Q: What does r2SCAN shifted to the HSE06 gap give for CdAs (Pbca)?
A: The computed onset above band gap is 0.22 eV, the onset of direct absorption at 10 per μm is 1.38 eV, the direct absorption at 589 nm is 28 per μm and the efficiency of an ideal solar cell 0.5 μm thick by direct absorption is 17.1 %.

Q: What does r2SCAN shifted to the HSE06 gap with spin–orbit coupling give for PbAtF (P4/nmm, no. 129)?
A: The computed onset above band gap is 0.43 eV, the onset of direct absorption at 10 per μm is 2.59 eV, the direct absorption at 589 nm is 3.4 per μm and the efficiency of an ideal solar cell 0.5 μm thick by direct absorption is 21.3 %.

Task: estimate the r2SCAN+rVV10 shifted to the HSE06 gap result for LiInTeSe (Cc, no. 9).
Answer: computed onset above band gap 0.10 eV, onset of direct absorption at 10 per μm 2.96 eV, direct absorption at 589 nm 0.00 per μm and efficiency of an ideal solar cell 0.5 μm thick by direct absorption 14.6 %

Task: estimate the r2SCAN+rVV10 shifted to the HSE06 gap result for ordered SnSe<sub>1.5</sub>S<sub>0.5</sub> (R-3m, no. 166).
Answer: computed onset above band gap 0.82 eV, onset of direct absorption at 10 per μm 2.87 eV, direct absorption at 589 nm 1.7 per μm and efficiency of an ideal solar cell 0.5 μm thick by direct absorption 14.5 %

Q: What does r2SCAN+rVV10 shifted to the HSE06 gap give for C<sub>8</sub>H<sub>20</sub>F<sub>6</sub>N<sub>4</sub>O<sub>6</sub>PRh<sub>2</sub> (P-1, no. 2)?
A: The computed onset above band gap is 0.19 eV, the onset of direct absorption at 10 per μm is 2.50 eV, the direct absorption at 589 nm is 0.015 per μm and the efficiency of an ideal solar cell 0.5 μm thick by direct absorption is 6.4 %.

Q: What does r2SCAN+rVV10 shifted to the HSE06 gap give for Rb3DyBi2Te6 (C2/m) (remark: 4f levels left out)?
A: The computed onset above band gap is 0.20 eV, the onset of direct absorption at 10 per μm is 2.51 eV, the direct absorption at 589 nm is 0.00 per μm and the efficiency of an ideal solar cell 0.5 μm thick by direct absorption is 12.4 %.

Task: estimate the r2SCAN shifted to the HSE06 gap result for PbRuF5 (C2/c).
Answer: computed onset above band gap 0.94 eV, onset of direct absorption at 10 per μm 3.72 eV, direct absorption at 589 nm 0.00 per μm and efficiency of an ideal solar cell 0.5 μm thick by direct absorption 3.0 %

Task: estimate the r2SCAN shifted to the HSE06 gap result for ordered Ba<sub>1.5</sub>Ca<sub>0.5</sub>Sn (Ibam, no. 72).
Answer: computed onset above band gap 0.05 eV, onset of direct absorption at 10 per μm 1.36 eV, direct absorption at 589 nm 62 per μm and efficiency of an ideal solar cell 0.5 μm thick by direct absorption 11.8 %